Simulation summary

1. reaction RhCl(CO)2* + H* → Rh(CO)2* + HCl* on Rh(111) precovered with 6.0 H per nm², simulation cell of 1.01 nm² in the surface plane: harmonic transition-state theory on optB88-vdW//rev-vdW-DF2 (remark: the same calculation in rev-vdW-DF2 missed its lab check on clean surfaces' barriers; only an estimate, as no saddle converged; may be too fast, as any rise to the separated fragments isn't counted) log10 of the forward rate constant in s⁻¹ at 200 °C, per site at unit coverages -1.6, log10 of the forward rate constant in s⁻¹ at 300 °C, per site at unit coverages 1.3, log10 of the forward rate constant in s⁻¹ at 400 °C, per site at unit coverages 3.4
2. InGaZnO4 in a low-density amorphous state at 5.24 g/cm³, Zn atom (bonded to 4 O at 1.94 to 2.18 Å), sample 8, generated by quenching, no defect introduced: HSE06 on r²SCAN geometries (remark: such values missed their lab check; a learned potential made the glass) C_Q (e²qQ/h) of ⁶⁷Zn 33.9 MHz
3. fluorinated m-HfO2(-111), F areal density 18.3 × 10¹⁴ cm⁻², etch step *HfF5 + *O + HF(g) + H2O(g) → *HfF5-F + *O-H + H2O(g) (HF splitting its H-F bond over HfF5 and O, with H2O as the proton's relay), lateral cell area of 1.31 nm²: rev-vdW-DF2//r²SCAN+rVV10 (remark: not checked against measurements; the surface is metastable, as it has a lower form) co-adsorption energy of both molecules before reaction (negative if bound) -1.59 eV
4. an isolated pair of neutral Na and Sr atoms, lowest electronic state found, head-on collision, by centre-of-mass energy: scalar-relativistic LDA (remark: not checked against measurements) distance of closest approach r0 at E = 1000 eV 0.4761 Å, distance of closest approach r0 at E = 3000 eV 0.3108 Å
5. Si3Ge (P-4m2) with C on 2.08% of the Si sites (7.5×10²⁰ cm⁻³), ordered alloy, periodic array of neutral dopants, site beside 4 Si, at the undoped r2SCAN lattice, site symmetry -42m, no spin-orbit coupling: HSE06 on r²SCAN geometries (remark: not checked against measurements; another form is close in energy, and other methods may prefer it) doping-induced valence band edge shift (aligned at the host cores) -0.004 eV, unfolded weight at the valence band edge Ev 96 %, percentage contribution of carbon to the valence band maximum (VBM) 1.5 %, host-core-aligned shift of the conduction band minimum (CBM) with doping -0.021 eV, remaining spectral weight at the bottom of the conduction band 98 %, proportion of the CBM wavefunction residing on C 0.0 %
6. zinc blende SiGe in F-43m, O at an interstitial site neighboring H at an interstitial site, an ordered alloy, charge -1, Cs symmetry, local vibrational mode: the 6th highest of 8, mostly of atoms other than the defect's H and O: DFT (r2SCAN) harmonic frequency 441 cm-1, harmonic wavenumber for ²⁸Si → ³⁰Si substitution at a site 1.60 Å from the H atom of the defect 430 cm-1
7. short-circuited SrMoO3/PbTiO3/SrMoO3 (001) capacitor with a tetragonal P4mm film and SrO-terminated electrodes, 17 cation layers, TiO2-terminated, cubic perovskite SrMoO3 strained to match the film, abrupt interfaces, single domain: LDA on r²SCAN+rVV10 geometries (remark: not checked against measurements; sensitive to the k-mesh; carriers spilled into the film in r2SCAN+rVV10, so barriers and fields reflect a pinned band edge, not the interface) Ez in the film (+z along the out-of-plane polarization) -2.9 MV/cm
8. SiO2(101) (α-cristobalite, single SiOH: 4.9 nm⁻²), C atom (in C6H17HfN2O; bonded to 3 H and C; one of 2 alike) of the adsorbed product of the step O-Hf(NEtMe)3* + H2O → O-Hf(NEtMe)2(OH)* + HNEtMe (earlier: Hf(NEtMe)4 binds at O-H and loses NEtMe as HNEtMe), at a coverage of 0.61/nm²: r²SCAN on r²SCAN+rVV10 geometries (remark: the product may have lower forms) ground-state QTAIM charge of C 0.09 e, Bader charge of C with the core hole (hole charge included) -1.04 e, screening electrons gained by the adsorbate with the core hole (Bader count, which overstates charge transfer) 0.05, full span of initial-state C 1s XPS shifts within the set of like atoms (highest − lowest) 0.25 eV
9. CdSe in F-43m, twin lamella three spacings thick on (111), both faces together, repeated every 53 Å: HSE06 on r²SCAN geometries (remark: not checked against measurements; a shift away from the gap comes only from the repetition) theoretical band gap reduction -0.006 eV, VBM shift relative to the perfect crystal 0.002 eV, conduction band offset relative to the perfect crystal (positive upward) 0.008 eV
10. rhombohedral YOF in R-3m, Si incorporated on the F sublattice: DD-RSH-CAM (remark: this charge state isn't settled) nearest-neighbor Si-O distance (charge state +5) 1.68 Å, off-centre displacement of the Si atom at charge +5 2.03 Å, nearest-neighbor Si-O distance (charge state +3) 1.68 Å, off-centre displacement of the Si atom at charge +3 2.36 Å, nearest-neighbor Si-O distance (charge state 0) 1.79 Å, off-centre displacement of the Si atom at charge 0 1.74 Å
11. gas-phase reaction W(CO)5(PEt3) → W(CO)4(PEt3) + CO: PBE0-D3(BJ) W-C internuclear distance to the outgoing ligand in the undissociated reactant 2.034 Å, total Mayer-Wiberg bond order to the leaving ligand 0.86, compliance-based force constant of the bond that breaks 256 N/m, atoms-in-molecules (AIM) charge on the leaving ligand in the reactant -0.32 e, vertical electronic dissociation energy (unrelaxed fragments) 234 kJ mol⁻¹
12. Hf(NMe2)4 adsorbed on bare InP(110), non-dissociative adsorption, θ = 0.68 nm⁻²: rev-vdW-DF2//r²SCAN+rVV10 (remark: the same calculation in r2SCAN+rVV10 missed its lab check) E_ads (negative for stable adsorption) -1.65 eV
13. W at the Σ13 (510)[001] symmetric tilt grain boundary in bcc Mo, substituting for Mo, 1.32 solute atoms per nm²: r²SCAN + Landauer transport (remark: this method missed its lab check on pure metals' clean boundaries; the solute hardly binds there; the solute's site lies off the boundary plane; may not be converged) excess specific resistance relative to the clean boundary 0.011 fΩ m², AR 0.599 fΩ m², electron reflection coefficient R (mean) 42.5 %, Landauer G/A 0.7100 ×10¹⁵ S/m²
14. hydrogen-covered silicon (001)-2×1 surface with a single carbon atom in the nearest like top-layer site without a bond to the reaction site, reaction H* + H* → H2(g) (recombinative desorption) at the two atoms of one dimer (Si-H and Si-H), 2.36 nm² slab cell: RPBE//r²SCAN+rVV10 (remark: r2SCAN+rVV10 missed its lab check on barriers) reaction barrier 2.51 eV, ΔE‡_rev (adsorbed products) 0.65 eV
15. a parallel bilayer of WS2 in AbA BcB stacking, under a vertical pressure of 4 GPa, sites lettered from the bottom, anions in capitals: r²SCAN+rVV10 (remark: not checked against measurements) d_int (distance between the layers' facing atomic planes) 2.800 Å, electrostatic potential of the top vacuum region relative to the bottom one -104.8 mV, interlayer shear frequency ωS in the rigid-layer model 25.9 cm-1, LB mode frequency (rigid-layer approximation) 46.4 cm-1, VB1–VB2 splitting at K 121 meV, average electrostatic potential at the top-layer atoms relative to the bottom-layer atoms -103.5 mV
16. a-InGaO (In:Ga = 3:1), O atom (bonded to 4 In; 2.47 Å from the defect) at interstitial H (charge +1; as a hydroxyl; nearest metals In at 2.7 Å, In at 2.8 Å, In at 2.8 Å, In at 3.0 Å and In at 3.0 Å): DFT (r2SCAN) (remark: not checked against measurements; a learned potential made the glass; includes a lasting rearrangement of the glass; without the cell's charged background, about 0.2 eV higher per unit of positive charge; with the core hole its sign may differ) initial-state O 1s core-level binding energy shift relative to the O average in the defect-free film -0.10 eV, O 1s binding energy shift in the initial-state approximation, relative to the same atom without the defect -0.28 eV
17. gaseous Zn(OMe)2, name: dimethoxozinc: ωB97M-V//ωB97X-D3(BJ) Zn(4s) character of the attached electron's orbital at the anion's equilibrium geometry 54 %, O(2p) character of the attached electron's orbital at the anion's equilibrium geometry 15 %, fraction of the relaxed anion's excess-electron orbital outside the occupied free-atom shells 24 %, r_rms (added-electron orbital, anion at its optimized geometry) 2.1 Å
18. Si in Fd-3m, interstitial sodium at an intrinsic stacking fault on the (111) plane, defect charge +1, most favorable bulk site taken as zero: r²SCAN (VASP) (remark: not checked against measurements) segregation energy at a site with 6 silicon neighbours, 1.6 Å from the fault centre -0.730 eV, segregation energy at a site with 4 silicon neighbours, 4.3 Å from the fault centre -0.012 eV, segregation energy at a site with 4 silicon neighbours, 5.1 Å from the fault centre -0.008 eV, segregation energy at a site with 4 silicon neighbours, 10.6 Å from the fault centre 0.001 eV
19. homogeneous gas-phase silylation step AlCl3 + Si2H6 → Al(SiH3)Cl2 + SiH3Cl: transition-state theory with Eckart tunneling on PBE0-D3(BJ)//ωB97X-D3(BJ) (remark: not checked against measurements; part of the path wasn't followed, so the barrier may be higher) log10 k_HPL at 100 °C (k in cm³/molecule/s) -29.0, log10 k_HPL at 200 °C (k in cm³/molecule/s) -25.8, log10 k_HPL at 300 °C (k in cm³/molecule/s) -23.8, log10 k_HPL at 400 °C (k in cm³/molecule/s) -22.3
20. O2_Se defect in free-standing single-layer 2H-WSe2: hybrid DFT (HSE06) (remark: not checked against measurements) E_form (neutral, O2(g) and Se(s) reservoirs) -1.26 eV
21. BO adsorbed on Si-terminated NbSi2(10-12): RPBE//rev-vdW-DF2 (remark: the same calculation in rev-vdW-DF2 missed its lab check) formation energy relative to BH3(g), H2O(g) and H2(g) -1.33 eV
22. a-InGaO (In:Ga = 1:2), O atom (bonded to 1 In and 2 Ga; 2.91 Å from the defect) at an O vacancy holding one H (charge +1; as H on metal; the missing O was bonded to 4 Ga; nearest metals Ga at 1.8 Å, Ga at 2.0 Å, Ga at 2.2 Å, Ga at 2.2 Å and Ga at 3.3 Å): DFT (r2SCAN) (remark: such values missed their lab check; a learned potential made the glass) NQCC C_Q for ¹⁷O 5.48 MHz, asymmetry parameter of the nuclear quadrupole interaction 0.45
23. amorphous phase of In-Ga-Zn-O with 1:1:2 cation stoichiometry, In atom (bonded to 5 O at 2.04 to 2.29 Å), sample 4, generated by quenching, no defect introduced: r²SCAN with semicore states (remark: such values missed their lab check, which had only other elements; a learned potential made the glass) ¹¹⁵In quadrupolar coupling constant C_Q 277 MHz
24. perovskite CaTiO3 with 1 La for Ca and 1 Al for Ti in 8 formula units, one quasi-random cell, stress-free, space group P1, pseudocubic axes a ≤ b ≤ c: DFT (LDA) (remark: not checked against measurements) a-axis lattice constant 3.765 Å, b 3.769 Å, cell length c 3.775 Å, unit-cell volume per formula unit (V/Z) 53.55 Å3, avg. ∠M–X–M (X = anion linking MX₆ octahedra) 155.0 degrees, maximum lattice angle deviation from 90° 0.8 degrees